Simulation summary

HSE06 on r²SCAN geometries run on non-crystalline InGaZnO4 formed by cooling at 3 kelvin per picosecond, Ga atom (bonded to 4 O; 3.10 Å from the defect) at interstitial H (charge +1; as a hydroxyl; nearest metals Zn at 2.4 Å, In at 2.6 Å, In at 2.7 Å, Zn at 2.9 Å and Zn at 3.0 Å) (remark: such values missed their lab check; a learned potential made the glass) finished: C_Q (e²qQ/h) of ⁷¹Ga = 13.4 MHz